Calculated properties

Compound  Symmetry  System  Functional  Remark  Result
intermetallic Co2Pt3NiAu2  P-1, #2  -  HSE12  -  calculated band gap 0.00 eV
intermetallic ZrRuIn  -  slab model of the (010) surface, t_film ≈ 12 Å, surface ∥ parent {001}_tet, Cd replacing the outermost In  HSE  -  calculated band gap 0.00 eV
Cu2CdGeSe4 (copper cadmium germanium selenide)  Pmn21, #31  (010) slab, 13.7 Å slab  PBEsol+D3(BJ)  -  ionization energy 4.88 eV
intermetallic TaNb5Mo6  Immm, #71  -  GGA-PBEsol  -  bulk modulus 236 GPa
Sn5STe4  R-3m, #166  (11-20) slab, 4.4 Å slab  LDA  doubtful: it includes the strain energy of another functional's geometry  surface energy 0.31 J/m²
ScBiO3  Pnma  (001) surface, 11.1 Å film  r²SCAN  -  surface energy 0.95 J/m²
CaI2 (calcium iodide)  R-3m, #166  nanosheet, 2L  PBEsol+D3(BJ)  -  ionization energy 6.72 eV
Al2Ga2NPAs2  C2, #5  -  r²SCAN0  -  energy of mixing from Ga4NPAs2 and Al4NPAs2 in the I-42m structure -2.395 meV/atom